Simulation summary

formula; case; method; remark; result
beta-Si3N4; point defect P_Si; DFT-HSE06; some electrons of P_Si(-3) may be the host's own; defect magnetic moment μ in the q = -3 state 0 μ_B
A-La2O3; H_i–N_O center; DFT-HSE06; "the host may rearrange around N_O–H_i(+6); N_O–H_i(+6) may not be converged"; defect magnetic moment μ in the q = +6 state 0 μ_B